Calculated properties

interstitial F in a stack of amorphous HfO2 and amorphous SiO2 between TiN(001) electrodes with 1.7 more O per nm², 2.0 Å from the electrode's outer plane at interface 2 (with the amorphous SiO2), 8.6×10¹³ per cm² by PBEsol (remark: one site in one model) -> number of Bader electrons that the electrode gains from the defect -0.50, Bader charge of the F atom -0.63 e